| Crystal | Symmetry | Method | Plasma energy [eV] | RMS Fermi velocity [×10⁵ m/s] | ρ_0 × λ [×10⁻¹⁶ Ω m²] | Minimum plasma frequency [eV] | ħω_p (max) [eV] | ρ × λ (best axis) [×10⁻¹⁶ Ω m²] |
|---|---|---|---|---|---|---|---|---|
| Sr2RhBiN | #123 | r2SCAN+rVV10 | 3.72 | 4.89 | 20.5 | 2.75 | 5.13 | 11.8 |